Computed values

## FeTi2Si2 (C2/m)
DFT-PBEsol results
mean atomic volume: 13.7 A^3/atom

## Ga3BN3P (P3m1), (11-20) surface, 7.9 Å film
DFT-PBEsol results
VBM depth below vacuum: 5.15 eV

## Sb3AsS6 (Pmc21), sheet, 1 layer
rev-vdW-DF2 results
remark: doubtful
VBM depth below vacuum: 5.89 eV

## (11-20)-oriented rhombohedral AlZnCuCa surface (R3m, #160), 8.5 Å thick film
r²SCAN+D3(BJ) results
remark: doubtful: it includes the strain energy of another functional's geometry
surface formation energy: 1.32 J/m^2

## hexagonal Al<sub>3</sub>PdMg<sub>3</sub>Ge<sub>2</sub> (P-62m, #189)
PET-OMat-S (machine-learned potential) results
mean atomic volume: 18.0 A^3/atom

## monoclinic HgSn<sub>2</sub>Pb<sub>3</sub>Te<sub>6</sub> (Pm, #6), neutral Sn-site vacancy (V<sub>Sn</sub>) (site 1 of 2), 24-atom supercell
DFT-HSE06 results
electronic density of states near the Fermi level (within about 0.4 eV): 0.309 states/eV per atom

## monoclinic AgNa<sub>2</sub>Cl<sub>3</sub> (C2/m, #12), Zn dopant on an Ag site (Zn<sub>Ag</sub>), 1/5 substitution
DFT-r2SCAN results
a-axis lattice constant: 6.822 angstrom
lattice parameter b: 11.82 angstrom
lattice constant c: 3.959 angstrom
average distance from the dopant site to its 6 nearest neighbors: 2.812 angstrom
per-atom volume change ΔV/V<sub>0</sub>: 0.393 %

## trigonal In<sub>4</sub>N<sub>3</sub>P (P3m1, #156), neutral In-site vacancy (V<sub>In</sub>) (site 2 of 4), 32-atom supercell
DFT (LDA) results
electronic density of states near the Fermi level (within about 0.4 eV): 0.244 states/eV per atom

## Nb5Mo (Cmmm)
PET-OMAD-S (machine-learned potential) results
ΔH<sub>f</sub>: -0.04 eV/atom

## hexagonal Mo<sub>2</sub>TaZrS<sub>8</sub> (P-6m2, #187), neutral S-site vacancy (V<sub>S</sub>) (site 3 of 4), pure-element reservoirs, 36-atom supercell
rev-vdW-DF2 results
remark: doubtful: the cells may differ in a second way, such as a distortion that only some of them made, so their differences needn't come from the stated change
E<sub>form</sub>: 3.46 eV

## monoclinic Hg<sub>2</sub>CdSe<sub>3</sub> (Cc, #9)
DFT-HSE06 results
calculated E<sub>g</sub> (direct): 0.371 eV

## tetragonal AlGa<sub>2</sub>Ir<sub>3</sub> (P4/mmm, #123), In dopant on a Ga site (In<sub>Ga</sub>), 1/8 substitution
BEEF-vdW results
substitution energy: 1.04 eV